Computed values

tetragonal ScYAl2O6 (P4/mmm, #123) / GGA-PBE / conduction-band effective mass 0.69 m₀
monoclinic VW2Ge3Si3 (Cm, #8), -3% biaxial strain in the (001) plane / PET-MAD-S 1.6 (machine-learned potential) / strain energy 36.67 meV/atom / direction-averaged in-plane stress σip (positive for tension) -15.07 GPa
Ti2NbCAs2 (P3m1) / revTPSS / DOS near EF (about ±0.2 eV) 0.643 states/eV per atom
trigonal NbTi2Mo3N6 (P3m1, #156), at 5 GPa / MACE-MPA-0 (machine-learned potential) / V/N 10.1 A^3/atom
monoclinic TaSbSe5 (Pm, #6), at 12 GPa / GGA-PBE / DOS near EF (about ±0.2 eV) 0.413 states/eV per atom
trigonal Ga2AlP2As (P3m1, #156) / GGA-PBE / V/N 21.7 A^3/atom
B1 YAs / optB86b-vdW / VRH Poisson's ratio 0.227 / longitudinal acoustic velocity (polycrystalline average) 5.222 km s⁻¹ / shear sound speed (polycrystalline) 3.105 km s⁻¹ / Debye temperature from elastic constants 353.5 K
orthorhombic CoNiAl2 (Cmmm, #65), -0.5% biaxial strain in the (001) plane / PET-OMat-S (machine-learned potential) / strain energy 0.292 meV/atom / direction-averaged in-plane stress σip (positive for tension) -0.775 GPa